First-principles data

* NiRh4Si2 in R-3m, No. 166, (01-12) slab: r²SCAN surface energy 2.11 J m-2
* Mg14InBi in P-6m2, (20-21) surface: r²SCAN surface energy 0.64 J m-2
* YPt2B in P6222, (11-23) surface: r²SCAN surface energy 1.95 J m-2
* PdSe in P42/mbc, (101) surface: r²SCAN surface energy 0.76 J m-2